Within BEEF-vdW on rev-vdW-DF2 geometries, an ordered monolayer of the amine C6H7N (R-NH2 → RNH2*, R = phenyl) on bare (001) surface of the monoclinic polymorph of WO3 (remark: this kind of calculation missed its lab check) is found to have a packing density with the lowest energy per molecule (out of 1.84 and 3.69) of 1.84 molecules/nm².
Within rev-vdW-DF2, an ordered monolayer of the carboxylic acid C7H6O2 (R-COOH → RCOO* + H*, R = phenyl, H* on a surface anion) on bare (-111) surface of the monoclinic polymorph of HfO2 (remark: this kind of calculation missed its lab check) is found to have a packing density with the lowest energy per molecule (out of 2.29 and 4.58) of 2.29 molecules/nm².
Within optB88-vdW on rev-vdW-DF2 geometries, an ordered monolayer of the aminosilane C16H21NSi (O-H* + R-SiMe2(NMe2) → O-SiMe2R* + HNMe2, R = biphenyl-4-yl) on hydroxylated α-Al2O3(0001), with 15.3 bridging OH per nm² (remark: this kind of calculation missed its lab check; at one density or more, includes a rearrangement of the surface) is found to have a packing density with the lowest energy per molecule (out of 2.04, 2.56 and 3.41) of 2.04 molecules/nm².
An ordered monolayer of the phosphonic acid C11H25O3P (R-PO(OH)2 → RPO3H* + ½ H2, R = undecyl) on bare Ru(0001) was studied in r²SCAN+rVV10 on rev-vdW-DF2 geometries (remark: this kind of calculation missed its lab check), where its packing density with the lowest energy per molecule (out of 3.17, 3.97 and 4.54) equals 4.54 molecules/nm².
An ordered monolayer of the alcohol C12H26O (R-OH → RO* + ½ H2, R = dodecyl) on bare Mo(110) was studied in optB88-vdW on rev-vdW-DF2 geometries (remark: this kind of calculation missed its lab check), where its packing density with the lowest energy per molecule (out of 3.58, 4.09 and 4.77) equals 3.58 molecules/nm².
An ordered monolayer of the thiol C6H6S (R-SH → RS* + ½ H2, R = phenyl) on bare (100)-oriented TiN surface was studied in optB88-vdW on rev-vdW-DF2 geometries (remark: this kind of calculation missed its lab check), where its packing density with the lowest energy per molecule (out of 3.2, 3.74 and 4.48) equals 3.20 molecules/nm².
Within r²SCAN+rVV10 on rev-vdW-DF2 geometries, an ordered monolayer of the thiol C8H18S (R-SH → RS* + ½ H2, R = octyl) on bare Co(0001) (remark: this kind of calculation missed its lab check) is found to have a packing density with the lowest energy per molecule (out of 3.81, 4.76 and 5.44) of 5.44 molecules/nm².
Within rev-vdW-DF2, an ordered monolayer of the phosphonic acid C6H2F5O3P (R-PO(OH)2 → RPO3H* + ½ H2, R = pentafluorophenyl) on bare (111)-oriented copper surface (remark: this kind of calculation missed its lab check) is found to have a packing density with the lowest energy per molecule (out of 2.6, 3.04 and 3.64) of 3.64 molecules/nm².
Within r²SCAN+rVV10 on rev-vdW-DF2 geometries, an ordered monolayer of the phosphonic acid C11H25O3P (R-PO(OH)2 → RPO3H* + ½ H2, R = undecyl) on bare (110)-oriented tungsten surface (remark: this kind of calculation missed its lab check) is found to have a packing density with the lowest energy per molecule (out of 3.54, 4.04 and 4.72) of 4.72 molecules/nm².
Within rev-vdW-DF2, an ordered monolayer of the carboxylic acid C19H38O2 (R-COOH → RCOO* + H*, R = octadecyl, H* on a surface anion) on bare Cu2O(111) (remark: this kind of calculation missed its lab check; a non-stoichiometric surface may be more stable; at one density or more, not every molecule is bonded to the surface; at one density or more, protons moved, so the layer isn't quite the equation's product; at one density or more, includes a rearrangement of the surface) is found to have a packing density with the lowest energy per molecule (out of 3.23 and 4.84) of 3.23 molecules/nm².
An ordered monolayer of the phosphonic acid C6H7O3P (R-PO(OH)2 → RPO3H* + H*, R = phenyl, H* on a surface anion) on bare (-111) surface of the monoclinic polymorph of ZrO2 was studied in BEEF-vdW on rev-vdW-DF2 geometries (remark: this kind of calculation missed its lab check; at one density or more, protons moved, so the layer isn't quite the equation's product), where its packing density with the lowest energy per molecule (out of 2.25 and 4.51) equals 2.25 molecules/nm².
An ordered monolayer of the thiol C12H26S (R-SH → RS* + H*, R = dodecyl, H* on a surface anion) on bare anatase TiO2(101) was studied in rev-vdW-DF2 (remark: this kind of calculation missed its lab check; at one density or more, protons moved, so the layer isn't quite the equation's product), where its packing density with the lowest energy per molecule (out of 2.58, 3.45 and 5.17) equals 2.58 molecules/nm².